DFT results

We ran r²SCAN on TiPtZn2 (space group Fm-3m) and found that its density is 10.81 g/cc, its energy relative to competing phases is 85 meV per atom, its energy of cohesion is 3.85 eV/atom and its N(E_F) is 0.56 per eV per atom.
When CdPtF6 (R-3) is measured, the density is 6.28 g/cm³ (LiSbF6 type, powder). We ran r²SCAN on rhombohedral CdPtF6 (space group R-3, rhombohedral) and found that its density is 6.34 g/cc, its energy relative to competing phases is -87 meV per atom and its energy of cohesion is 3.43 eV/atom.
We ran r2SCAN+rVV10 on CuSbP2Te6 (space group R-3) and found that its density is 5.58 g/cc, its energy relative to competing phases is 138 meV per atom and its energy of cohesion is 2.85 eV/atom.
When monoclinic Tl2PbHfSe4 (space group C2/c, monoclinic) is calculated with r2SCAN+rVV10, the density is 8.24 g/cc, the energy relative to competing phases is -11 meV per atom and the energy of cohesion is 4.11 eV/atom.
When NbP (tetragonal, I41md) is measured, the density is 6.5 g/cm³ (298 K). When cubic NbP (space group Fm-3m, cubic) (no spin) is calculated with r²SCAN, the density is 6.33 g/cc, the energy of cohesion is 5.61 eV/atom and the N(E_F) is 0.697 per eV per atom.
We ran r²SCAN on monoclinic CaLaMgTaO6 (space group Pc, monoclinic) and found that its density is 6.47 g/cc, its energy relative to competing phases is -23 meV per atom and its energy of cohesion is 6.67 eV/atom.
When rhombohedral Cd3In2Te6 (space group R3, rhombohedral) is calculated with r2SCAN+rVV10, the density is 5.70 g/cc, the energy relative to competing phases is 20 meV per atom and the energy of cohesion is 2.68 eV/atom.
We ran r²SCAN on Mg2GaSbO6 (space group R3) and found that its density is 5.38 g/cc, its energy relative to competing phases is 28 meV per atom and its energy of cohesion is 4.85 eV/atom.
We ran r²SCAN on cubic Sc2Ni21B6 (space group Fm-3m, cubic) and found that its density is 8.04 g/cc, its energy relative to competing phases is -12 meV per atom, its energy of cohesion is 5.29 eV/atom and its N(E_F) is 0.51 per eV per atom.
We ran r²SCAN on hexagonal DyInO3 (space group P63cm, hexagonal) and found that its density is 7.74 g/cc and its energy relative to competing phases is 2 meV per atom.
As measured, Hf3Si2 (P4/mbm) has a density of 10.92 g/cm³ (U3Si2 type). When tetragonal Hf3Si2 (space group P4/mbm, tetragonal) is calculated with r²SCAN, the density is 10.96 g/cc, the energy relative to competing phases is -21 meV per atom, the energy of cohesion is 6.53 eV/atom and the N(E_F) is 0.64 per eV per atom.
When rhombohedral Th5C4 (space group R-3m, rhombohedral) is calculated with r²SCAN, the density is 10.37 g/cc, the energy relative to competing phases is 19 meV per atom, the energy of cohesion is 7.07 eV/atom and the N(E_F) is 0.43 per eV per atom.
As measured, Bi2Fe4O9 (Pbam) has a density of 6.51 g/cm³ (orthorhombic, ceramic). We ran r2SCAN+U on Bi2Fe4O9 (space group Pbam) and found that its density is 6.35 g/cc and its energy relative to competing phases is 0 meV per atom.
When cubic Hg3BeSe4 (space group P-43m, cubic) is calculated with r2SCAN+rVV10, the density is 7.55 g/cc, the energy relative to competing phases is 53 meV per atom and the energy of cohesion is 2.47 eV/atom.
We ran r2SCAN+U on monoclinic MnFe7(AsO4)8 (space group Pm, monoclinic) and found that its density is 4.33 g/cc and its energy relative to competing phases is 21 meV per atom.
We ran r²SCAN on triclinic Ca4Sn4O11 (space group P1, triclinic) and found that its density is 5.38 g/cc, its energy relative to competing phases is 94 meV per atom and its energy of cohesion is 5.13 eV/atom.
When cubic ordered ZnSe0.75S0.25 (space group P-43m, cubic) is calculated with r2SCAN+rVV10, the density is 5.09 g/cc, the energy relative to competing phases is 7 meV per atom and the energy of cohesion is 3.08 eV/atom.
When monoclinic TbP3S6 (space group P21/m, monoclinic) is calculated with r2SCAN+rVV10, the density is 3.38 g/cc and the energy relative to competing phases is 212 meV per atom.
We ran r²SCAN on orthorhombic TiTa3 (space group Cmmm, orthorhombic) and found that its density is 13.70 g/cc, its energy relative to competing phases is 48 meV per atom, its energy of cohesion is 7.10 eV/atom and its N(E_F) is 1.36 per eV per atom.
When triclinic ordered Ba1.75Ca0.25La4CuPtO10 (space group P1, triclinic) is calculated with r2SCAN+U, the density is 7.29 g/cc and the energy relative to competing phases is 22 meV per atom.
When Sc8CN3 (space group R-3m) is calculated with r2SCAN+rVV10, the density is 3.53 g/cc, the energy relative to competing phases is 27 meV per atom, the energy of cohesion is 5.91 eV/atom and the N(E_F) is 0.58 per eV per atom.
When LiIrAl2 (space group Fm-3m) is calculated with r²SCAN, the density is 7.79 g/cc, the energy relative to competing phases is -29 meV per atom, the energy of cohesion is 4.75 eV/atom and the N(E_F) is 0.37 per eV per atom.
We ran r2SCAN+U on Sr9Ni7O21 (space group R-3c) and found that its density is 5.49 g/cc and its energy relative to competing phases is 3 meV per atom.
When BaSm5Al3Si9ON20 (trigonal) is measured, the density is 5.236 g/cm³ (200 K, calculated from lattice parameters). We ran r²SCAN on triclinic BaSm5Al3Si9ON20 (space group P1, triclinic) and found that its density is 5.24 g/cc and its energy relative to competing phases is 25 meV per atom.